Q: What does transition-state theory on rev-vdW-DF2//r2SCAN+rVV10 give for (dimethylamino)trimethylsilane adsorbed on amorphous Si3N4, surface groups: 4.3 NH2/nm² + 4.3 NH/nm² (1.16 nm² cell) (remark: not checked against measurements; one patch of a glass that a learned potential made; the slab has a lower form)?
A: The activation energy for molecular desorption from the Arrhenius equation at 250 °C is 0.52 eV, the log10 k_des (k_des in s⁻¹) for desorption of the intact molecule at 150 °C is 11.5 and the log10 k_des (k_des in s⁻¹) for desorption of the intact molecule at 250 °C is 12.8.

Q: What does optB88-vdW on rev-vdW-DF2 geometries give for an ordered monolayer of the thiol C11H25NS (R-SH → RS* + ½ H2, R = 11-aminoundecyl) on unmodified ruthenium (0001) (3.97 molecules per nm², 1 per cell) (remark: not checked against measurements; noisy by about 0.05 eV)?
A: The bare-substrate work function is 5.32 eV.

Q: What does r2SCAN+rVV10 give for the band of the rock of SiH2 bonded to I and O (mixed with the twist of SiH2 bonded to I and O; skeletal bend at SiH2 bonded to I and O; one mode per cell) at the reacting site before the step O-SiH2I* + H2O → O-SiH2(OH)* + HI (earlier: SiH2I2 binds at O-H and loses I as HI) on Q³ α-cristobalite SiO2(101) surface (4.9 SiOH nm⁻²) (1.6 nm² cell)?
A: The portion of the band attributable to the stated motion is 61 %.

Q: What does ωB97M-V//ωB97X-D3(BJ) give for the gas-phase dissociation Ru(OMe)⁻ → Ru⁻ + OCH3 (remark: not checked against measurements; unsure, as CCSD(T) disagrees; a ground state's spin is unsure; an atom's spin-orbit lowering may be too small)?
A: The dissociation energy (T = 0 K) is 2.76 eV.

Q: What does r2SCAN+rVV10 give for one H2 molecule on free-standing graphene with a divacancy (in its physisorption well) (remark: the molecule can also react with the sheet)?
A: The maximum displacement d_max of any atom in the sheet is 0.00 Å and the total spin magnetic moment is 0.00 μB.

Q: What does r2SCAN with spin–orbit coupling give for Ta2OsB2 [P4/mnc] (r2SCAN structure)?
A: The average carrier speed at the Fermi level is 3.29 ×10⁵ m/s.

Task: estimate the binary-encounter-Bethe (BEB) theory on Hartree-Fock orbitals with an ωB97M-V threshold result for gaseous CaS (name: calcium monosulfide) (remark: not checked against measurements).
Answer: maximum total electron ionization cross section σ_max 13.1 Å² and electron energy at which the ionization cross section peaks 38 eV

Q: What does r2SCAN+rVV10 give for fluorinated m-HfO2(-111) (18.3 F/nm²) with adsorbed Mo(CO)6 (coverage 0.76 per nm², intact) (remark: the surface is metastable, as it has a lower form; a bond of the surface opens)?
A: The shortest interfacial O-Hf bond, adsorbate O to substrate Hf is 2.44 Å, the maximum adsorption-induced Mo–C bond length change is -0.066 Å and the maximum adsorption-induced C–O bond length change is 0.023 Å.

Task: estimate the rev-vdW-DF2 result for CH3 on Cp-precovered Mo(110) (2.3 Cp/nm²) (1.75 nm² cell) (remark: this method missed its lab check on clean surfaces).
Answer: chemisorption or physisorption energy (negative if bound) -2.64 eV

Task: estimate the scalar-relativistic MP2 result for an isolated pair of neutral P and Cs atoms (lowest electronic state found, spin-unrestricted) (remark: unlike r2SCAN's).
Answer: 2M_S at R = 0.6 Å 4, 2M_S at R = 1 Å 0.00 and 2M_S at R = 2.4 Å 0.00

Q: What does ωB97M-V//ωB97X-D3(BJ) give for the gas-phase dissociative ionization e⁻ + InF3(py) → InF3⁺ + pyridine + 2 e⁻ (py: pyridine) (remark: not checked against measurements)?
A: The E_th (thermochemical, 0 K) is 14.53 eV.

Task: estimate the r2SCAN+rVV10 result for Mo(CO)6 adsorbed on a full inhibitor layer of iodoethane (bound by EtI → C2H4* + I* + ½ H2; 2.7 per nm²) on bare W(110) slab (1.48 nm² cell).
Answer: nearest-neighbor distance from the molecule's O to inhibitor H 2.49 Å, height of the precursor Mo atom above the topmost heavy atom of the undisturbed layer 3.9 Å and q_Bader of the adsorbed molecule -0.04 e

Q: What does r2SCAN on HSE06 geometries give for Tc on Ga's site in InGaZnO4 [P2/m] (Ga and Zn ordered in rows, charge +3, spin 1/2, about Cs symmetry, nucleus: Tc with 5 O at 1.76 to 2.11 Å, part of the defect and with the most spin) (remark: transition-metal guests' couplings missed their lab check; the orbital term is left out, and may be large)?
A: The axial ⁹⁹Tc hyperfine coupling b (A∥ = a + 2b) is -116 MHz.

Q: What does RPBE//rev-vdW-DF2 give for CCHCHCHCCH2CH2CO adsorbed on Rh(111) (remark: the same calculation in rev-vdW-DF2 missed its lab check)?
A: The formation energy relative to CH4(g), H2O(g) and H2(g) is 10.17 eV.

Task: estimate the r2SCAN+rVV10//rev-vdW-DF2 result for the elementary step Ta(NH)F* → Ta(NH)* + F* on the N-terminated (10-11) surface of ε-phase TaN (remark: this method puts whole depositions too far uphill).
Answer: ΔE of reaction with adsorbates at infinite separation 0.39 eV

Task: estimate the PBE0-D3(BJ) result for the gas-phase reaction Ta(NEt)(OMe)3 → Ta(NEt)(OMe)2 + OMe (remark: not checked against measurements).
Answer: bond dissociation energy at 298 K (as an enthalpy) 450.9 kJ mol⁻¹ and ΔS(298 K, 1 bar) for the reaction 182 J/(mol K)